LAK on r2SCAN geometries gives InGaZnO4 (R3m) with Se on 11.1% of the Ga sites (1.4×10²¹ cm⁻³) (crystal with Ga and Zn in separate layers, periodic array of neutral dopants, at the undoped r2SCAN lattice, site symmetry m, no spin-orbit coupling) (remark: not checked against measurements; another form is close in energy, and other methods may prefer it) a calculated centroid of the minority-spin Se p-derived in-gap level, measured from the valence band maximum of 2.26 eV, a calculated minimum energy of the minority-spin Se p impurity band in the band gap, measured from the valence-band edge of 2.20 eV, a calculated top of the minority-spin Se p level in the gap above the valence band edge of 2.28 eV, a filling of the minority-spin Se p level in the gap of 0.0 % and a fraction on the selenium atom of the minority-spin Se p level in the gap of 52 %.